{"formula": "InAlS3", "sg": "P63/mmc", "case": "+1% uniaxial strain along [11-20]", "xc": "SevenNet-l3i5 (machine-learned potential)", "volume [Å³/atom]": 21.3}
{"formula": "Mg3Zn2O5", "sg": "C2/m", "case": "biaxial ε_∥ = -0.8%, (001) plane", "xc": "PBE+D4", "remark": "doubtful", "hole mass (harmonic mean over directions) [m_e]": 0.978}
{"formula": "GaAlN2", "sg": "P3m1", "case": "biaxial ε_∥ = -0.5%, (0001) plane", "xc": "PBEsol", "volume [Å³/atom]": 10.8}
{"formula": "SbCoO3", "sg": "Pnma", "xc": "PBE+U", "energy of formation [eV/atom]": -1.46}